Simulation summary

* anatase (TiO2), Bi dopant on a Ti site, charge -1, atom: Ti with 6 O at 1.91 to 2.01 Å, 3.2 Å from the defect: DFT (r2SCAN) Bader charge of Ti (ground state) 2.31 e, change in the Bader charge of Ti (from the perfect crystal) -0.02 e
* bare C54-TiSi2(001), surface Ti atom (bonded to 8 Si, and to Si and Br of the adsorbate; level with the adsorbate-free surface's top heavy atom; one of 2 alike) beside reacted SiBr4 (split into Br2Si (on Si and Ti) and 2 × Br (on Ti)), coverage 0.64 per nm²: r²SCAN on r²SCAN+rVV10 geometries (remark: the thin slab distorts; the surface is metastable, as it has a lower form; other products may be lower) Bader charge of Ti (ground state) 1.27 e, Bader charge of Ti (with the core hole, counting its charge) 0.86 e, range of the initial-state Ti 2p3/2 shifts over the like atoms (highest less lowest) 0.11 eV
* monoclinic ZrO2(010) slab contacted on both sides by TiN(001), Ti atom (bonded to 4 N at 2.04 to 2.14 Å and 1 O at 2.23 Å; 3.3 Å from the defect's centre; in the electrode's outer plane) at Al on N's site (2.4 Å into the monoclinic ZrO2(010) from the electrode's outer plane) in a stack: DFT (r2SCAN) (remark: one small model of the interface; the stack has a lower, rebuilt form; includes a wider rearrangement of the stack; atoms move off their sites; the stack's own moments are left out) Bader charge of Ti (ground state) 1.56 e